Within HSEsol, zinc telluride (ZnTe) in Pmmn is found to have a theoretical energy band gap of 2.1 eV. Experiment gives ZnTe (F-43m) a band gap of 2.26 eV (bulk).

Within HSE06 hybrid DFT, the CuIrS2 (110) surface in P2_1/m (12.2 Å film) is found to have a theoretical energy band gap of 1.7 eV.

The (0001) surface of MoRu2 in P63/mmc (19.6 Å film) was studied in HSEsol, where its theoretical energy band gap equals 0.0 eV.

Within HSE12s, the (100) surface of Na2Fe2OSe2 in I4/mmm (6.0 Å film) is found to have a theoretical energy band gap of 0.0 eV.

Within r2SCAN meta-GGA, the Mg3Si2 (100) surface in P4_32_12 (5.2 Å film) is found to have a theoretical energy band gap of 0.0 eV.

Within r2SCAN meta-GGA, the (001) surface of NpAs in Fm-3m (8.6 Å film) is found to have a theoretical energy band gap of 0.0 eV.

Within r2SCAN+D3(BJ), the (100) surface of IrAl3 in P42/mnm (13.1 Å film) is found to have a theoretical energy band gap of 0.0 eV.

Within HSE06 hybrid DFT, CaNiGa2 in Cmcm is found to have a theoretical energy band gap of 0.0 eV.

rocksalt lutetium monoselenide was studied in SOGGA, where its theoretical energy band gap equals 0.0 eV.

the CaPb (110) surface in P4/mmm (20.1 Å film) was studied in HSE06 hybrid DFT, where its theoretical energy band gap equals 0.0 eV.

the V3W3Ge2 (10-10) surface in R32 (7.9 Å film) was studied in HSE06 hybrid DFT, where its theoretical energy band gap equals 0.0 eV.

Within HSE06 hybrid DFT, a film with its surfaces parallel to the (110) planes of W5As4 (about 14 Å thick, with Sb for the outermost As) is found to have a theoretical energy band gap of 0.0 eV.

The (110) surface of GaAsO4 in C2221 (10.0 Å film) was studied in optPBE-vdW, where its theoretical energy band gap equals 3.1 eV.

Within r2SCAN meta-GGA, the HfPd6Zn5 (010) surface in Cmmm (12.0 Å film) is found to have a theoretical energy band gap of 0.0 eV.

the Hg2Zn2S3Te (11-20) surface in P3m1 (8.1 Å film) was studied in HSE06 hybrid DFT, where its theoretical energy band gap equals 1.8 eV.

Within r2SCAN meta-GGA, a film with its surfaces parallel to the (10-10) planes of Ca3Mg3In2Ga (about 14 Å thick (on the ordered crystal's own axes), with Sr for the outermost Ca) is found to have a theoretical energy band gap of 0.0 eV.

Within GGA-PBEsol, the (100) surface of Ru2Ni3Al5 in Cmmm (6.1 Å film) is found to have a theoretical energy band gap of 0.0 eV.

Within GGA-PBEsol, a film with its surfaces parallel to the (11-20) planes of KZnP (about 10 Å thick (on the ordered crystal's own axes), with Na for the outermost K) is found to have a theoretical energy band gap of 1.2 eV.

Within GGA-PBEsol, the WAu (110) surface in Pm-3m (4.5 Å film) is found to have a theoretical energy band gap of 0.0 eV.

The (001) surface of IrRh2 in I41/amd (17.1 Å film) was studied in HSE06 hybrid DFT, where its theoretical energy band gap equals 0.0 eV.

A (11-20) film of Sr2LaTe3 (about 9 Å thick ({110} on the underlying cubic axes)) was studied in HISS+SOC, where its theoretical energy band gap equals 0.0 eV.

Co4P4Te3Se in Pc was studied in GW (G₀W₀@PBEsol), where its theoretical energy band gap equals 0.7 eV.

Within HSE06 hybrid DFT, the SrAu2SiSe4 (100) surface in I222 (9.8 Å film) is found to have a theoretical energy band gap of 2.6 eV.

CaMnF6 in C2/m was studied in HSE06 hybrid DFT, where its theoretical energy band gap equals 5.6 eV.